Computed values

rocksalt lanthanum monotelluride [Fm-3m] | LAK | electronic DOS in a window of about ±0.4 eV centered on the Fermi energy 0.664 states/eV per atom
LaAlRu [Imma] | WC | electronic DOS in a window of about ±0.4 eV centered on the Fermi energy 0.738 states/eV per atom
WMo2SnTe8 [Pm] | DFT-LDA | electronic DOS in a window of about ±0.4 eV centered on the Fermi energy 0.491 states/eV per atom
nickel monosilicide [Pmmn], substitutional zinc on the nickel site, substituted fraction x = 1/16 | r2SCAN meta-GGA | electronic DOS in a window of about ±0.4 eV centered on the Fermi energy 0.311 states/eV per atom
YNi2Ge2 [I4/mmm] | DFT-LDA | electronic DOS in a window of about ±0.4 eV centered on the Fermi energy 0.652 states/eV per atom
ScTaAl2Si2 [C2] | SCAN | electronic DOS in a window of about ±0.4 eV centered on the Fermi energy 0.619 states/eV per atom
Hf2TiNiSi8 [Pm] | DFT (PBEsol) | electronic DOS in a window of about ±0.4 eV centered on the Fermi energy 0.280 states/eV per atom
LaRhIn5 [P4/mmm] | r2SCAN meta-GGA | electronic DOS in a window of about ±0.4 eV centered on the Fermi energy 0.368 states/eV per atom
NaTh3 [Pm-3m] | DFT (PBEsol) (remark: doubtful) | electronic DOS in a window of about ±0.4 eV centered on the Fermi energy 1.433 states/eV per atom
chromium(II) hydride [Fm-3m] | DFT (PBE) (remark: not the ground state) | electronic DOS in a window of about ±0.4 eV centered on the Fermi energy 0.612 states/eV per atom | electron spin polarization in an energy window around EF 23.38 % | maximum local spin moment 0.968 Bohr magnetons
ordered W0.75Mo0.25Te2 [Pm] | r2SCAN meta-GGA | electronic DOS in a window of about ±0.4 eV centered on the Fermi energy 0.265 states/eV per atom
Ru2Cl3Br3 [Pm], neutral Cl vacancy (site 4 of 6), 32-atom cell | r2SCAN meta-GGA (remark: doubtful) | electronic DOS in a window of about ±0.4 eV centered on the Fermi energy 0.525 states/eV per atom
HfTiIr2Si4 [Pm], with +2% equibiaxial strain parallel to (001) in the ordered crystal's frame | DFT (PBEsol) | electronic DOS in a window of about ±0.4 eV centered on the Fermi energy 0.529 states/eV per atom
W2Mo2SeTe7 [Pm] | r²SCAN+SOC | electronic DOS in a window of about ±0.4 eV centered on the Fermi energy 0.249 states/eV per atom
R8 germanium [R-3] | PW91 | electronic DOS in a window of about ±0.4 eV centered on the Fermi energy 0.164 states/eV per atom
Al4N3P [P3m1] | DFT (PBEsol) | electronic DOS in a window of about ±0.4 eV centered on the Fermi energy 0.077 states/eV per atom
W3GeSi5 [Fmm2], neutral W vacancy (next to 3 Ge and 7 Si), 27-atom cell | r2SCAN meta-GGA | electronic DOS in a window of about ±0.4 eV centered on the Fermi energy 0.151 states/eV per atom
ordered PtGe0.5Si0.5 [Pmn21] | WC | electronic DOS in a window of about ±0.4 eV centered on the Fermi energy 0.251 states/eV per atom
LiNiAl2 [Fm-3m] | DFT (PBE) | electronic DOS in a window of about ±0.4 eV centered on the Fermi energy 0.247 states/eV per atom
D024 HfPd3, substitutional tantalum on the hafnium site (site 1 of 2), 25% Ta substitution | DFT-LDA | electronic DOS in a window of about ±0.4 eV centered on the Fermi energy 0.302 states/eV per atom
ZrTiN [Pmn21], neutral zirconium vacancy, 24-atom supercell | DFT-LDA | electronic DOS in a window of about ±0.4 eV centered on the Fermi energy 0.670 states/eV per atom
A15 Nb3Ga | BLYP | electronic DOS in a window of about ±0.4 eV centered on the Fermi energy 1.281 states/eV per atom
Hf2ZrC2N [C2/m] | LAK | electronic DOS in a window of about ±0.4 eV centered on the Fermi energy 0.185 states/eV per atom
ordered W0.5Mo0.5Si2 [P21/m], substitutional arsenic on the silicon site (next to 2 Mo, 5 Si and 3 W), substituted fraction x = 1/16 | revPBE | electronic DOS in a window of about ±0.4 eV centered on the Fermi energy 0.168 states/eV per atom
Sc7Cl10 [C2/m], neutral H interstitial, 51-atom cell | r2SCAN meta-GGA | electronic DOS in a window of about ±0.4 eV centered on the Fermi energy 0.444 states/eV per atom
HfTiGe2Si2 [C2] | TPSS | electronic DOS in a window of about ±0.4 eV centered on the Fermi energy 0.335 states/eV per atom
ordered TiGe0.25Si1.75 [C2], substitutional hafnium on the titanium site (next to 10 Si), 8.33% Hf substitution | r2SCAN meta-GGA | electronic DOS in a window of about ±0.4 eV centered on the Fermi energy 0.331 states/eV per atom
Li2AgSn [F-43m] | r2SCAN meta-GGA | electronic DOS in a window of about ±0.4 eV centered on the Fermi energy 0.252 states/eV per atom
HfZr3CN3 [P3m1], substitutional oxygen on the nitrogen site (next to 1 C, 3 Hf, 1 N and 3 Zr), 8.33% O substitution | LAK | electronic DOS in a window of about ±0.4 eV centered on the Fermi energy 0.222 states/eV per atom
Ti3Nb2CN4 [Cm], neutral nitrogen vacancy (site 3 of 4), 30-atom supercell | r2SCAN meta-GGA | electronic DOS in a window of about ±0.4 eV centered on the Fermi energy 0.390 states/eV per atom
B4N3As [Pmm2] | MS2 | electronic DOS in a window of about ±0.4 eV centered on the Fermi energy 0.015 states/eV per atom
ordered Ta3Ge0.5Si0.5 [Pm-3] | DFT (PBEsol) | electronic DOS in a window of about ±0.4 eV centered on the Fermi energy 0.925 states/eV per atom